formula & symmetry & case & theory & remark & result \\
\hline
RuAl(110) with 1.0 F per nm² on the terrace & - & etch step *Ru + *F → RuF(g) (the Ru is an adatom, and takes F from the terrace), A = 1.00 nm² per surface cell & r²SCAN+rVV10 & r2SCAN+rVV10's magnetism here may be an artefact & Ru-F separation at the saddle point (bond formed in the reaction) 1.97 angstrom; r(Al-F) at the TS, bond broken 2.24 angstrom; lower limit of the imaginary vibrational frequency at the transition state 160 cm⁻¹ \\
H-terminated diamond(100)-(2×1), one H per dimer atom & - & etch step (*C)2(*CH)CH + HF(g) → (*C)(*CH)CHF + *CH (HF breaking the C-C back bond), 1.01 nm² slab model & RPBE//r²SCAN+rVV10 & r2SCAN+rVV10 missed its lab check on barriers & energy barrier from the adsorbed reactants to the transition state 4.51 eV; E(TS) − E(separated reactants) 4.57 eV; reverse activation barrier 0.70 eV; overall activation energy (maximum energy increase from any state to any subsequent state) 4.57 eV \\
amorphous In-Zn oxide (In:Zn = 2:1) & - & O atom (bonded to 3 In and 1 Zn at 2.01 to 2.19 Å), defect-free, quenched sample 4 & r²SCAN with semicore states & such values missed their lab check; a learned potential made the glass & ¹⁷O quadrupolar coupling constant C_Q 1.27 MHz \\
F interstitial diffusion within the plane of the Σ3 (111)[1$\bar{1}$0] symmetric tilt GB in CsCl-type NiAl & - & - & RPBE & not checked against measurements; some host atoms leave their sites in the lowest form & migration barrier E$_m$, [1$\bar{1}$0] direction 0.63 eV; migration barrier E$_m$, [11$\bar{2}$] direction 0.63 eV; lowest-direction migration energy relative to bulk 0.32 eV; migration barrier in the easiest direction minus the bulk's, plus the segregation energy -1.17 eV \\
uncovered (111) face of rhodium & - & surface Rh atom (bonded to 9 Rh, and to C of the adsorbate; 0.1 Å above the adsorbate-free surface's top heavy atom; one of 2 alike) beside intact adsorbed CpH, at a coverage of 1.01/nm² & PBEsol ΔSCF on r²SCAN+rVV10 geometries & its lab check passed, but had no case like this & Rh 3d5/2 BE (vs. E$_F$, one-point calibration to experiment) 306.90 eV; Rh 3d5/2 core-level shift with respect to the substrate line -0.32 eV \\
rhodium interstitial in amorphous Al$_3$O$_3$N & - & total cell charge +3, mean over cells of the lowest-energy site & r²SCAN & a learned potential made the glass & net atomic charge of Rh from Bader analysis 0.94 e; total magnetic moment 0.0 Bohr magnetons \\
gaseous CdO & - & name: cadmium monoxide & r²SCAN-D4//ωB97X-D3(BJ) & not checked against measurements; the neutral has a lower form; this method's vertical and adiabatic electronic energies are in an impossible order, so at least one is poor & EA_adiab 2.16 eV \\
the reactant complex of the gas-phase protolysis HfI4 + HCOOH → Hf(HCOO)I3 + HI & - & singlet & ωB97X-D3(BJ) & - & r(Hf–I) of the scissile bond 2.73 angstrom; Mayer bond order for the hafnium–iodine bond that undergoes cleavage in the reaction 0.94; r(H–O) of the scissile bond 0.99 angstrom; Mayer bond order for the hydrogen–oxygen bond that undergoes cleavage in the reaction 0.87; hafnium–oxygen distance for the bond that the reaction forms 2.25 angstrom; Mayer bond index of the Hf-O bond that the reaction creates 0.35 \\
AlH(CH$_3$)$_2$ on Al/Sc-terminated Al$_3$Sc(111) with 4.3 preadsorbed N(CH$_3$)$_2$ per nm² & - & lateral cell area: 1.16 nm² & optB88-vdW//rev-vdW-DF2 & the same calculation in rev-vdW-DF2 missed its lab check on clean surfaces; an adsorbed state may be short-lived; it binds differently on the clean surface & adsorption energy penalty vs. the clean surface (positive = weaker binding) -0.10 eV \\
amorphous In-Ga mixed oxide with a molar In-to-Ga ratio of 3:1 & - & O atom (bonded to 2 In and 1 Ga; 3.99 Å from the defect) at an O vacancy (charge +2; the missing O was bonded to 3 In and 1 Ga; nearest metals In at 2.2 Å, Ga at 2.2 Å, In at 2.3 Å, In at 2.5 Å and In at 3.3 Å) & HSE06 on r²SCAN geometries & such values missed their lab check; a learned potential made the glass; the structure isn't a minimum in HSE06 & ¹⁷O quadrupolar coupling constant C_Q 3.92 MHz \\
the reaction MoF6* + SiI3* → MoF5* + SiFI3* on Si-terminated hexagonal MoSi2(10-11) & - & - & harmonic transition-state theory on optB88-vdW//rev-vdW-DF2 & the same calculation in rev-vdW-DF2 missed its lab check on barriers; the surface itself rearranges; an adsorbate has partly split; a much lower path may exist; only an estimate, as no saddle converged; further bonds break past the saddle & log10 of the forward reaction rate per site in s⁻¹ at unit coverages and 200 °C -7.2; log10 of the forward reaction rate per site in s⁻¹ at unit coverages and 300 °C -3.9; log10 of the forward reaction rate per site in s⁻¹ at unit coverages and 400 °C -1.5 \\
cubic MgSe$_8$Zn$_7$ & F$\bar{4}$3m, No. 216 & $\mathrm{Ti_{i}}$ center, ordered alloy & r²SCAN & - & nearest-neighbour Ti–Se distance, charge state +4 2.39 angstrom; nearest-neighbour Ti–Se distance, charge state +3 2.47 angstrom; nearest-neighbour Ti–Zn distance, charge state +2 2.72 angstrom; nearest-neighbour Ti–Zn distance, charge state +1 2.67 angstrom \\
elementary step SiBrI* + * → SiI* + Br* on Mo$_5$Si$_3$(110) with Si termination & - & - & RPBE//rev-vdW-DF2 & - & activation energy from the adsorbed reactant 0.61 eV \\
a shorted capacitor of wurtzite Al0.67Sc0.33N (0001) between Ti-ended TiN(111) electrodes & - & 8 cation planes thick, ordered alloy with zigzag chains of the rarer cation, rock-salt TiN strained to fit the film, single domain, with Ga in place of all the outermost cations at its top interface, polarized away from the top interface, at the interface that the polarization points toward & r²SCAN+rVV10 & not checked against measurements; the electrode is strained by up to 5.6%; an interface reacted & interlayer spacing between the last cation layer of the film and the first electrode layer 2.62 angstrom; out-of-plane buckling of the electrode's atomic layer adjacent to the film 0.20 angstrom; Bader charge per unit area of the electrode half nearer the interface -0.18 e/nm²; average Bader charge of the film's outermost N atoms -2.24 e; signed distance from the film's outermost cation plane to its outermost nitrogen atom (outward positive) -0.55 angstrom \\
diamond cubic Si & Fd-3m & Au on Si's site next to interstitial Na, charge +1, spin 1/2, about Cs symmetry, nucleus: Na with 9 Si at 2.52 to 2.84 Å and 1 Au at 2.68 Å, part of the defect, 4.47 Å from the atom with the most spin & r²SCAN on HSE06 geometries & the ground state is unsure & ²³Na quadrupolar coupling constant C$_Q$ -0.42 MHz; site spin magnetisation (Voronoi-cell integration) 0.006 electrons \\
GaAs & F-43m & Ni on Ga's site at the As core of the Frank partial of vacancy type, Burgers vector 1/3⟨111⟩, line along ⟨110⟩, fault plane (111), lowest core structure found, one defect per 16.0 Å of line & r²SCAN & this method missed its lab check in Si; includes the potential of a charged line, which depends on the cell & defect–dislocation interaction energy at defect charge q = -1, with attraction counted as positive 0.67 eV \\
AlN & - & $\mathrm{Be_{Al}}$-$\mathrm{Si_{Al}}$ associate, charge +1, spin 1/2, about Cs symmetry, nucleus: Be with 3 N at 1.70 to 1.78 Å, part of the defect, 2.59 Å from the atom with the most spin & r²SCAN on HSE06 geometries & - & isotropic part of the beryllium-9 hyperfine coupling tensor 2.11 MHz; ⁹Be dipolar HFC constant A$_{dip}$ (A∥ = A$_{iso}$ + 2A_dip) -0.55 MHz; quadrupole interaction constant eQV_zz/h for ⁹Be 1.95 MHz; site spin magnetisation (Voronoi-cell integration) 0.007 electrons \\
MgZnO$_2$ (Pmc2₁) with 6.25% Ta substitution for Mg (1.3×10²¹ cm⁻³) & - & ordered alloy, periodic array of neutral dopants, at the undoped r2SCAN lattice, site symmetry 1, no spin-orbit coupling & HSE06 on r²SCAN geometries & not checked against measurements; another form is close in energy, and other methods may prefer it & mean height above the valence-band top of the Ta d level resonant with the conduction band 6.12 eV; E$_{min}$ − E$_{VBM}$ for the Ta d level in the conduction band 5.61 eV; top of the Ta-derived d level resonant in the conduction band, referenced to E$_v$ 6.66 eV; Ta d-level filling in the conduction band 0.0 %; Ta contribution to the Ta d-derived level in the conduction band 52 % \\
a free-standing (100) film of 6 cation layers cut from polar orthorhombic (Pca21) Hf0.5Zr0.5O2 & - & polar axis c, Hf and Zr in alternate planes, 1×2 cell, bare, doped with 1 Be for Hf and 1 O vacancy per 51 Å² cell, dopants in the middle layers & LDA on r²SCAN+rVV10 geometries & not checked against measurements; the doped film is only metastable; includes a rearrangement of a face; its sign can depend on which middle layer the dopants took & change in the vacuum-level step ΔE$_{vac}$ due to doping (high-E$_{vac}$ minus low-E$_{vac}$ surface, labeled before doping) 0.56 eV \\
dissociation of adsorbed SiH$_2$I$_2$ into SiH$_2$I* and I* on the Ru/Si-terminated (110) surface of CsCl-type RuSi at an I precoverage of 5.1 nm⁻² & - & lateral cell area: 0.97 nm² & optB88-vdW//rev-vdW-DF2 & the same calculation in rev-vdW-DF2 missed its lab check on clean surfaces' barriers; the barrier may be too low, as DFT didn't follow the whole path; it binds differently on the clean surface; the clean surface's value is doubtful & difference in gas-referenced transition-state energy between the covered and clean surfaces (covered − clean) 1.74 eV \\
V_N–F complex near the Al$_2$SiO$_5$/GaN(0001) interface & - & in the GaN, 1.5 Å away from interface 1 with Al$_2$SiO$_5$, gallium face (0001) & HISS & one site in one model; its depth differs with its charge; the same calculation in HSE06 missed its lab check & +2/0 trap level above the GaN valence band edge 2.77 eV \\
monoclinic HfO$_2$ & P2$_1$/c, No. 14 & $\mathrm{As_{i}}$ center, 1E20 defects/cc, defect charge +3, free-carrier scattering off & HSE06 (partly with r²SCAN force constants) + T-matrix and Boltzmann transport & the same calculation in r2SCAN missed its lab check on dopants that give free carriers; the defect's scattering is probably a little low; the host's anharmonic force constants fit less well than usual & mean phonon-defect scattering rate at 1.5 THz (force-constant perturbation only) 7.1 ns⁻¹; mean phonon-defect scattering rate at 2 THz (force-constant perturbation only) 30 ns⁻¹; mean phonon-defect scattering rate at 3 THz (force-constant perturbation only) 120 ns⁻¹; mean phonon-defect scattering rate at 4 THz (force-constant perturbation only) 150 ns⁻¹; mean phonon-defect scattering rate at 6 THz (force-constant perturbation only) 170 ns⁻¹; mean phonon-defect scattering rate at 8 THz (force-constant perturbation only) 200 ns⁻¹ \\
amorphous In-Ga-Zn oxide (In:Ga:Zn = 1:1:4) & - & O atom (bonded to 1 In, 1 Ga and 2 Zn; 3.77 Å from the defect) at interstitial H (charge -1; as a hydroxyl; nearest metals Zn at 2.5 Å, In at 2.6 Å, Zn at 2.9 Å, In at 2.9 Å and Zn at 3.4 Å) & LAK on r²SCAN geometries & such values missed their lab check; a learned potential made the glass; metals trap two of the electrons, and in HSE06 such forms are almost never as stable as charge +1; includes a lasting rearrangement of the glass & ¹⁷O quadrupolar coupling constant C_Q -2.06 MHz \\
reaction Ti(N(CH3)2)4* → Ti(CH3NCH2)(N(CH3)2)3* + H* on Si-terminated C54-TiSi2(111) precovered with 13.2 H per nm² & - & lateral cell area: 1.82 nm² & optB88-vdW//rev-vdW-DF2 & the same calculation in rev-vdW-DF2 missed its lab check on clean surfaces' barriers; the layer has a lower arrangement that the search missed; the surface itself rearranges; counts from the reactant's rearranged layer; the search may have missed a lower arrangement of the layer; may include a further rebuilding of the surface; any barrier to entering the layer is left out & E$_a$,app (from the gas-phase reactant) -0.32 eV \\